Calculated properties

Crystal & Space group & System & Theory & Remark & Result \\
\hline
KBaHgSb & F-43m & - & DFT-r2SCAN & - & median of the energy distribution of optical transitions 2.136 eV \\
Rb$_{3}$CoH$_{6}$ & Fm$\bar{3}$m & ε$_{biax}$ = +2.4% in the (111) plane & HSE06+BSE & - & median of the energy distribution of optical transitions 7.156 eV \\
MgLi$_{2}$SiS$_{4}$ & I$\bar{4}$2m & in the MgLi$_{2}$SiSe$_{4}$ lattice & DFT-PBEsol & - & median of the energy distribution of optical transitions 6.614 eV \\
CdTiO$_{3}$ & Pnma & - & DFT-PBEsol & - & median of the energy distribution of optical transitions 4.672 eV \\
LuSbO4 & I41/amd & - & N12 & - & median of the energy distribution of optical transitions 8.363 eV \\
Al2 S1 Se1 Te1 & #1 & P1 chemical order, 52% hetero-pairs & DFT-PBEsol & doubtful: it relaxed to a cell whose proportions differ from the given one's by over 8% & median of the energy distribution of optical transitions 5.019 eV; relative energy E$_{rel}$ (reference: Cm ordering) -11.56 meV/atom \\
Li$_{2}$AgF$_{3}$ & P$\bar{3}$m1 & under 6 GPa & DFT-r2SCAN & - & median of the energy distribution of optical transitions 10.01 eV \\
γ-GeTe & Pnma & at 1 GPa & rev-vdW-DF2 & - & median of the energy distribution of optical transitions 1.184 eV \\
orthorhombic perovskite YScO$_{3}$ & - & -3% [001] uniaxial strain, lateral dimensions fixed & DFT-r2SCAN & - & median of the energy distribution of optical transitions 9.112 eV; total energy per atom referenced to zero strain 11.12 meV/atom; uniaxial stress (tension positive) -9.220 GPa \\
Cu$_{2}$ZnSiTe$_{4}$ & Aem2 & - & DFT-r2SCAN & - & median of the energy distribution of optical transitions 3.574 eV; relative energy E$_{rel}$ (reference: I$\bar{4}$2m ordering) 3.620 meV/atom \\
Cs$_{2}$MgCdAg$_{2}$S$_{4}$ & C222 & - & mBJ & - & median of the energy distribution of optical transitions 6.954 eV \\
PoBiBr & P3m1 & - & HSE06+BSE & - & median of the energy distribution of optical transitions 3.016 eV \\